First-principles data

monoclinic Mn2GeBr6 in C2/m, Te(Br) center (next to 2 Ge and 1 Mn), 1 of 24 replaced by PBEsol+DMFT -> largest local d moment surviving at long times in the paramagnet 4.869 μB, largest equal-time local magnetic moment of any d shell 4.882 μB